Computed values

compound	space group	case	functional	remark	result
In2Sc3N5	I4/mmm	-	DFT (LDA)	doubtful: the gap is so narrow that the bands may be inverted	hole eff. mass (directional harmonic avg.) 0.523 mₑ
NaSbTe2	R-3m	[0001] axis strained uniaxially by +3.6%	GLLB-SC	-	hole eff. mass (directional harmonic avg.) 0.656 mₑ
Ti3HfO8	C222	-3% (001) biaxial strain	DFT-PBEsol	doubtful	hole eff. mass (directional harmonic avg.) 2.160 mₑ
lithium hexafluoroplatinate(IV)	P42/mnm	+2% (001) biaxial strain	DFT-PBEsol	doubtful	hole eff. mass (directional harmonic avg.) 7.911 mₑ
SnAs2S4	Pnma	-	DFT-PBE	-	hole eff. mass (directional harmonic avg.) 1.796 mₑ
W2SSe3	C2/m	-	r²SCAN+D3(BJ)	-	hole eff. mass (directional harmonic avg.) 0.797 mₑ
Hg3Cd3Mg2Se8	P222	-	vdW-DF-cx	-	hole eff. mass (directional harmonic avg.) 0.159 mₑ
ScLaB2Se6	R-3	-	SCAN	-	hole eff. mass (directional harmonic avg.) 0.561 mₑ
Mg3HgS2Se2	P3m1	-	DFT-PBE	-	hole eff. mass (directional harmonic avg.) 0.423 mₑ
vanadyl trifluoride	P21/c	+0.75% (010) biaxial strain	PBE+D3(BJ)	doubtful	hole eff. mass (directional harmonic avg.) 6.364 mₑ
Al2ScLuO6	Fm-3m	-	DFT-PBEsol	-	hole eff. mass (directional harmonic avg.) 0.664 mₑ; GH 144.7 GPa; modulus of elasticity (Hill average) 356.1 GPa; C11 424.5 GPa; C12 118.4 GPa
AlGaO3	P21	-	DFT-PBE	doubtful	hole eff. mass (directional harmonic avg.) 3.810 mₑ
In8Te3Se3S2	Pm	-	rSCAN	-	hole eff. mass (directional harmonic avg.) 0.220 mₑ
AlSc2InN4	I-4m2	-	DFT-PBE	-	hole eff. mass (directional harmonic avg.) 0.710 mₑ
MgCdO2	R-3m	-	PBE+D3(BJ)	doubtful	hole eff. mass (directional harmonic avg.) 1.276 mₑ
In2GaAlO6	P-6m2	-	DFT-PBEsol	-	hole eff. mass (directional harmonic avg.) 1.780 mₑ; GH 83.28 GPa; modulus of elasticity (Hill average) 218.2 GPa; C11 289.3 GPa; C12 152.5 GPa